Calculations on WTa4Te10 (R3m) with rev-vdW-DF2 (remark: doubtful: it includes the strain energy of another functional's geometry) yield a ΔH_f of -0.21 eV per atom.

With r²SCAN+D3(BJ), we obtain for PoAsBr (P3m1) a ΔH_f of -0.32 eV per atom.

Calculations on HgCu2SiSeTe3 (Cm) (Cm chemical order, 50% hetero-pairs) with PET-MAD-S 1.6 (machine-learned potential) yield a ΔH_f of -0.12 eV per atom.

Calculations on Mn3MoS4 (P-43m) with PBEsol (remark: doubtful) yield a ΔH_f of -0.49 eV per atom.

Calculations on Ga2SrP2 (P63/mmc) with optB88-vdW yield a ΔH_f of -0.75 eV per atom.

With AM05, we obtain for Fe4LaCaGe4 (P4/mmm) (remark: doubtful: it includes the strain energy of another functional's geometry) a ΔH_f of -0.35 eV per atom.

With r2SCAN, we obtain for ordered HgSe0.4Te0.6 (Immm) a ΔH_f of -0.06 eV per atom.

Calculations on HgSrF4 (Cmcm) with r2SCAN yield a ΔH_f of -2.78 eV per atom.

Calculations on BaAuRhP2 (I-4m2) with r2SCAN yield a ΔH_f of -0.66 eV per atom.

Calculations on HfAgBaKS4 (P-42c) with optB88-vdW (remark: doubtful: it includes the strain energy of another functional's geometry) yield a ΔH_f of -1.63 eV per atom.

With LDA, we obtain for C14H10P4 (P-1) (remark: doubtful: it includes the strain energy of another functional's geometry) a ΔH_f of 0.13 eV per atom.

Calculations on CuBiO2 (P63/mmc) with r2SCAN yield a ΔH_f of -0.91 eV per atom.

With PBEsol, we obtain for Al4Cu2Rh (Cmmm) a ΔH_f of -0.49 eV per atom.

With r²SCAN+D3(BJ)+SOC, we obtain for Zr6SiP2 (P-62m) a ΔH_f of -1.09 eV per atom.

Calculations on Ga4CdP4Se (Cm) with r²SCAN+D3(BJ) (remark: doubtful: it includes the strain energy of another functional's geometry) yield a ΔH_f of -0.51 eV per atom.

Calculations on Ta5C3As2 (R-3m) with optB88-vdW (remark: doubtful: it includes the strain energy of another functional's geometry) yield a ΔH_f of -0.58 eV per atom.

With PBEsol, we obtain for BaPb3O4 (P-62c) a ΔH_f of -1.56 eV per atom.

With HSE06, we obtain for Nb2PdO6 (C2/m) a ΔH_f of -2.15 eV per atom.

With HSE06, we obtain for SnGaZn2 (Pmma) (remark: doubtful: it includes the strain energy of another functional's geometry) a ΔH_f of 0.13 eV per atom.

Calculations on Mo4GeC2P (P-6m2) with PBEsol yield a ΔH_f of -0.22 eV per atom.

Calculations on Rh2Ta (Pnma) with PET-OMat-S (machine-learned potential) yield a ΔH_f of -0.58 eV per atom.

With optB86b-vdW, we obtain for CuRh (Pm-3m) a ΔH_f of 0.17 eV per atom.

With LDA, we obtain for ordered Ba0.5Sr0.5SnSe2 (P2/m) a ΔH_f of -1.20 eV per atom.

Calculations on Hf2TaTe6 (C2/m) with BEEF-vdW yield a ΔH_f of -0.60 eV per atom.